Task: estimate the r²SCAN result for LiMn2H4 [Fd-3m].
Answer: volume 7.8 Å³/atom

Task: estimate the r²SCAN result for B2O3(100) [Pbcn].
Answer: surface energy γ 0.76 J/m^2
Experiment gives B2O3 (phase not stated) a mean surface energy of 0.096 J/m² (solid).

Q: What does r²SCAN give for NaVTcO5 [C2/c]?
A: The volume is 12.7 Å³/atom.

Q: What does r2SCAN+rVV10 give for Cu2AgP2 [P1]?
A: The formation enthalpy is -0.05 eV atom⁻¹.